DFT results

## Pd4Ag3 (space group Immm, #71)
r2SCAN results
remark: +1.08 eV on another face
adsorption energy of H less that of S by r2SCAN: 0.65 eV